First-principles data

ZnAl2Te4 (#7) by r2SCAN+rVV10 -> crystallographic density D_x 4.89 g/cm3, decomposition energy (negative if stable) 7 meV/atom, cohesive energy 3.29 eV/atom; vs measured: ZnAl2Te4 (phase not stated): density = 4.95 g/cm³
K2Sc2GeSe5 (R3m) by r2SCAN+rVV10 -> crystallographic density D_x 4.19 g/cm3, decomposition energy (negative if stable) 27 meV/atom, cohesive energy 4.32 eV/atom